First-principles data

crystal, space group, case, theory, remark, result, measured
Mn₄Al₁₁, "P1̄, No. 2", "point defect Fe_Al (site 3 of 6), site fraction 1/22", DFT (PBEsol), -, ΔE_sub 0.83 eV, -
Re₃MoO₁₂, "P4/mmm, No. 123", "point defect Reᵢ[0], pure-element reservoirs, 32-atom supercell", DFT (r2SCAN), doubtful, formation energy 3.17 eV, -
Ag₂SiTeO₆, "R3, No. 146", "point defect Bi_Si, site fraction 1/4", DFT (PBE), doubtful, net spin magnetisation per cell 0.000 Bohr magnetons; largest on-site spin moment 0.000 Bohr magnetons, -
Si5C4Ge, Cm, "N substituting for C (site 3 of 4), 1 in 12", DFT (r2SCAN), -, cell parameter a 10.78 Å; b-axis lattice constant 3.159 Å; c-axis lattice parameter 8.001 Å; average of the 4 shortest interatomic distances from the doping site 1.951 Å; change in cell volume per atom -0.512 %, -
Cd₃Se₂Te, "P3̄m1, No. 164", "point defect Bi_Te, site fraction 1/4", DFT (LDA), -, DOS within ~0.4 eV of E_F 0.280 states/eV per atom, -
ordered In₀.₅Ga₀.₅AlPN, "Pm, No. 6", -, DFT (PBE), doubtful, Debye characteristic temperature from elastic data 476.5 K, -
Ti₃Pb, "P6₃/mmc, No. 194", +1.2% biaxial strain in the (0001) plane, DFT (PBEsol), -, cell parameter a 5.974 Å; c-axis lattice parameter 4.704 Å, -
TiSnS₄ (110), "Imma, No. 74", thickness t = 12.5 Å, DFT (PBE), -, ionization potential (IP) 5.96 eV, -
Ga2AlP3, P3m1, "neutral Cu interstitial, 24-atom cell", SCAN, "doubtful: the moment doesn't fit the electron count, so bands are partly filled on this k-mesh", net spin magnetisation per cell 0.772 Bohr magnetons; largest on-site spin moment 0.092 Bohr magnetons, -
CoAl, -, "(110) film, about 8 Å thick", DFT (r2SCAN), -, calculated band-gap energy 0.00 eV, -
γ-InSe, R3m, "neutral Se vacancy (site 2 of 2), 28-atom cell, In-rich", PBE+D3, doubtful: it includes the strain energy of another functional's geometry, formation energy 0.99 eV, -
WSn₂ (0001), "P6₂22, No. 180", thickness t = 10.0 Å, DFT (r2SCAN), -, work function 4.21 eV, -
NaPt₃B, "P6/mmm, No. 191", "point defect V_Na[0] (14-fold site), 30 atoms per supercell", DFT (r2SCAN), -, DOS within ~0.4 eV of E_F 0.282 states/eV per atom, -
rocksalt InN (001), -, thickness t = 11.6 Å, DFT (PBE), doubtful, work function 4.20 eV, -
SrAl₂Si₂, -, "(112̄0) slab, around 8 Å in thickness, indices relative to the ordered structure's axes", DFT (PBEsol), -, cell parameter a 7.240 Å; b-axis lattice constant 7.339 Å; mean NN distance 2.599 Å; thickness d from the bottommost to the topmost atom 6.521 Å, -
TiN (001), -, thickness t = 6.4 Å, rev-vdW-DF2, -, work function 3.16 eV, TiN (Fm-3m): work function 4.7 eV